Formula & Symmetry & Case & Functional & Result & lab value \\
\hline
orthorhombic Zr$_{2}$PbCaO$_{6}$ & Amm2, no. 38 & - & DFT-PBEsol & unit-cell parameter a 4.081 Å; lattice constant b 8.090 Å; unit cell dimension c 8.329 Å; ρ$_{calc}$ 6.349 g/cc; mean nearest-neighbour distance 2.111 Å & - \\
W3MoS8 & Imm2 & -3% biaxial strain in the (010) plane & PBE+D3(BJ) & unit-cell parameter a 3.059 Å; lattice constant b 24.50 Å; unit cell dimension c 5.299 Å; ρ$_{calc}$ 7.561 g/cc; mean nearest-neighbour distance 2.387 Å; shortest Mo–neighbor distance in the first coordination shell 2.383 Å & - \\
wurtzite GaN & P6$_{3}$mc, no. 186 & - & DFT-PBE & unit-cell parameter a 3.217 Å; unit cell dimension c 5.242 Å; ρ$_{calc}$ 5.918 g/cc; mean nearest-neighbour distance 1.967 Å; d$_{min}$(Ga–any atom) 1.967 Å & a = 3.19 Å (300 K), density 6.1 g/cm³ (wurtzite, 300 K) \\
monoclinic Sn$_{3}$Cu$_{2}$Au & Cm, no. 8 & (001)-plane biaxial strain: +0.75% & DFT-r2SCAN & unit-cell parameter a 12.79 Å; lattice constant b 4.267 Å; unit cell dimension c 8.909 Å; ρ$_{calc}$ 9.295 g/cc; mean nearest-neighbour distance 2.618 Å; shortest Cu–neighbor distance in the first coordination shell 2.506 Å & - \\